Calculated properties

Ga2S2Te (I41md)
functional: DSH
theoretical bandgap energy: 3.5 eV

Ga3Al4P6As (R3m)
functional: r2SCAN-L
theoretical bandgap energy: 1.4 eV

ScAgV2O7 (C2), -0.8% uniaxial strain along [100]
functional: hybrid DFT (HSE06)
theoretical bandgap energy: 3.5 eV

YB6 (yttrium hexaboride) (Pm-3m), -2% equibiaxial strain in (110)
functional: hybrid DFT (HSE06)
theoretical bandgap energy: 0.0 eV

CrInTe4 (P2/m), under uniaxial strain of -4.5% in the [010] direction, other dimensions fixed
functional: DFT-PBEsol
theoretical bandgap energy: 0.0 eV

titanite-type CaGe2O5 (C2/c)
functional: rMS-RPBEl
theoretical bandgap energy: 3.1 eV

ReRuIr4 (P2/m)
functional: PBEsol+SOC
theoretical bandgap energy: 0.0 eV

W3ZrS7Te (P3m1)
functional: LAK
theoretical bandgap energy: 0.0 eV

Li2InGaSe2Te2 (C2)
functional: DFT (r2SCAN)
theoretical bandgap energy: 2.2 eV

Sr4Au3Sb (I4/mmm), +2% (001) biaxial strain, out-of-plane dimension fixed
functional: DFT-PBEsol
theoretical bandgap energy: 0.0 eV

C4H12Br4FeAs (F-43m), +1.5% shear strain between [001] and [110]
functional: revPBE0
remark: doubtful: the step to a band edge, which was taken from another method's bands, may not hold here
theoretical bandgap energy: 4.0 eV

Ta2AgO6 (P-1), at the lattice parameters of V2AgO6
functional: DFT-PBEsol
remark: doubtful: a missing or small moment may come from starting with too little spin, or none
theoretical bandgap energy: 0.0 eV

ZnIn2GeO6 (R3), -0.8% uniaxial deformation along [0001]
functional: MVS
theoretical bandgap energy: 2.6 eV

Bi3RuTi2O9 (C2/m)
functional: BEEF-vdW
theoretical bandgap energy: 0.0 eV

C2Si3 (Imma), at p = 3 GPa
functional: OFR2
theoretical bandgap energy: 0.0 eV

Ba2In7Sn (P-4m2), at p = 2 GPa
functional: OFR2
theoretical bandgap energy: 0.0 eV